Formula, Case, Functional, Remark, Result
"thermal ALD of Mo on Mo(110) from MoCl5, then HCHO", "doses: 10 Pa for 2 s then 100 Pa for 10 s, with 5 s purges", a mean-field microkinetic model on optB88-vdW//rev-vdW-DF2 (worse than guessing on published processes), "this model missed its lab check; saturation is unsure, as dense layers rebuild the surface; no growth of Mo, with solid C favoured; that may be false, as this functional puts deposition too far uphill", net Mo growth per cycle (300 °C) 0.00 atoms/nm²; net Mo growth per cycle (400 °C) 0.00 atoms/nm²
CHNH2* → CNH2* + H* on N/Ti-terminated TiN(100), -, optB88-vdW//rev-vdW-DF2, not checked against measurements, reaction energy (each species adsorbed separately) 1.13 eV
"bare W(110) vs. amorphous Si3N4 (4.3 nm⁻² NH2, 4.3 nm⁻² NH)", "initial uptake of Mo(CO)6 after the inhibitor aniline (100 Pa; a layer with a one-molecule gap in each cell wherever it stays), 10 Pa precursor partial pressure", transition-state theory on rev-vdW-DF2//r2SCAN+rVV10 (no better than guessing on published processes), "this method missed its lab check on sticking probabilities; first steps on ideal surfaces, not a film's selectivity; one patch of a glass that a learned potential made; the slab has a lower form; this approach missed its lab check on selectivity; uptake on W(110) may be too high", log10 of the uptake rate on W(110) over that on Si3N4 (150 °C) 13.2; log10 of the uptake rate on W(110) over that on Si3N4 (250 °C) 11.5; log10 of the uptake rate on W(110) over that on Si3N4 (350 °C) 10.3
isolated V⁰–Mn⁰ atom pair, "pair energy minus the sum of the isolated-atom energies, lowest state found", scalar-relativistic r2SCAN, not checked against measurements, interaction energy (0.5 Å apart) 1047.6 eV; interaction energy (0.6 Å apart) 527.0 eV; interaction energy (0.7 Å apart) 274.9 eV